{"compound": "dissociation step *cyclo[CH₂CH₂CHCHCH] → *CpH + *H on the (110) surface of CoAl (Al/Co-terminated)", "method": "r2SCAN+rVV10//rev-vdW-DF2", "remark": "the same calculation in rev-vdW-DF2 missed its lab check; the slab's lower magnetic state isn't used", "activation energy (Ea) relative to the adsorbed reactant state [eV]": 0.24}
{"compound": "Ir(CH₂CHCH₂)(CO)* → Ir(CO)* + CH₂CHCH₂* on Al/Ir-terminated IrAl(110)", "method": "r2SCAN+rVV10//rev-vdW-DF2", "remark": "the same calculation in rev-vdW-DF2 missed its lab check", "activation energy (Ea) relative to the adsorbed reactant state [eV]": 1.25}
{"compound": "gas-phase dissociative electron attachment e⁻ + CH2=C=O → CHCO + H⁻", "system": "parent molecule: ketene", "method": "PBE0-D3(BJ)//ωB97X-D3(BJ)", "remark": "not checked against measurements", "minimum energy thermochemically required for the reaction at 0 K [eV]": 3.80}
{"compound": "short-circuited metal-insulator-metal stack (metal: Mo(110), insulator: wurtzite AlN(0001))", "system": "8 cation planes thick, bcc Mo strained to fit the film, abrupt single-domain model, polarized from bottom to top, with one N moved from the film's outermost layer into the electrode at the top interface, one per 42 Å², neutral cell, planes counted from the interface that the polarization points away from", "method": "r2SCAN+rVV10", "remark": "not checked against measurements", "local cation–anion polar displacement normal to the interface at cation plane 7 [Å]": 0.58}
{"compound": "gas-phase dissociative ionization e⁻ + Ru(Me-amd)(CO)2 → Ru(Me-amd)(CO) + CO⁺ + 2 e⁻", "system": "Me-amd: N,N'-dimethylacetamidinato", "method": "r2SCAN-D4//ωB97X-D3(BJ)", "remark": "not checked against measurements", "minimum energy thermochemically required for the reaction at 0 K [eV]": 16.45}
{"compound": "amorphous HfO2 on amorphous SiO2 (model 2)", "system": "O atom (bonded to 2 Si at 1.62 to 1.63 Å with an angle of 122°; 5.5 Å into the amorphous SiO2 from the interface) in a stack", "method": "PBEsol ΔSCF on HSE06 geometries", "remark": "atoms' shifts narrowly missed their lab check; one small model of the interface; includes this model's interface dipole", "O 1s binding energy shift relative to the average inside the amorphous HfO₂ [eV]": 1.72, "initial-state contribution to the O 1s core-level shift relative to the mean line inside the amorphous HfO₂ [eV]": 0.06, "final-state term of ΔEB(O 1s) relative to the mean line inside the a-HfO₂ [eV]": 1.66}
{"compound": "α-Al2O3", "space_group": "R-3c", "system": "H on O's site, charge -1, H relaxed off the site, like an interstitial beside a vacancy, no free-carrier scattering, 1e20 defects/cm³, averaged over directions", "method": "r2SCAN + T-matrix and Boltzmann transport", "remark": "this method missed its lab check on dopants that give free carriers; the defect's scattering is probably a little low", "loss of lattice thermal conductivity (LTC) at 300 K [%]": 24, "excess thermal resistivity at 300 K [m K/kW]": 8.1}
{"compound": "clean Si0.5Ge0.5(001)-2×1", "system": "band of the Si-Ge stretch of GeH3 bonded to Si (mixed with the motion of the slab's own bonds; one mode per cell) at the reacting site after the step GeH4(g) → GeH3* + H* (at the two atoms of one dimer (bare Si and bare Si)), 2.5 nm² supercell", "method": "GGA-PBEsol", "remark": "not checked against measurements; the product may have lower forms; rough, from few k-points", "IIR per cell (in-plane, x + y) [km/mol]": 0.4}
{"compound": "freestanding (111)-oriented Hf₀.₅Zr₀.₅O₂ thin film 8 cation layers thick, cut from the ferroelectric orthorhombic Pca2_1 phase", "system": "polarization along c, alternating Hf and Zr planes, 4 O per 45 Å² cell on each surface replaced by 2 F each", "method": "r2SCAN+rVV10", "remark": "not checked against measurements", "average bond length in cation layer 7 from the positive polar surface [Å]": 2.124, "average bond length in cation layer 8 from the positive polar surface [Å]": 2.096}
{"compound": "clean Mo(110)", "system": "reaction MoO2Cl2 → MoO2Cl* + Cl* at a full inhibitor layer of butyl(dimethylamino)dimethylsilane (bound by SiMe2(nBu)(NMe2) → SiC8H20N* + ½ H2; 2.0 per nm²), supercell area 1.54 nm², p_gas = 10 Pa", "method": "transition-state theory on optB88-vdW//r2SCAN+rVV10", "remark": "not checked against measurements; an upper limit; the inhibitors move aside, over an unknown barrier; with estimated vibrations", "log10 of the reactive uptake coefficient at 400 °C": 0.0}
{"compound": "amorphous Si₃N₄ surface with 4.3 NH₂ nm⁻² and 4.3 NH nm⁻²", "system": "reaction [C2H3O2]* + Hf(NMe2)4 → NMe2* + [C2H3O2]Hf(NMe2)3 (Hf(NMe2)4 = tetrakis(dimethylamido)hafnium) at a full inhibitor layer of acetic acid (bound by AcOH + NH2* → C2H3O2* + NH3; 4.3 per nm²), 1.16 nm² surface unit cell", "method": "HSE06-D3(BJ)//r2SCAN+rVV10", "remark": "not checked against measurements; its edge-sharing tetrahedra may be unusually reactive; one patch of a glass that a learned potential made; the slab has a lower form", "adsorbed-product state energy with respect to the isolated reactants [eV]": -1.15, "overall energy change of reaction from isolated reactants to isolated products [eV]": -0.54}
{"compound": "gas-phase reaction GaEt3(py) → GaEt3 + pyridine", "system": "py: pyridine", "method": "a collision-limit estimate on r2SCAN-D4//PBE0-D3(BJ)", "remark": "not checked against measurements", "log10 of an upper bound on the high-pressure rate constant in s⁻¹ at 200 °C": 9.3, "log10 of an upper bound on the high-pressure rate constant in s⁻¹ at 300 °C": 10.9, "log10 of an upper bound on the high-pressure rate constant in s⁻¹ at 400 °C": 12.0}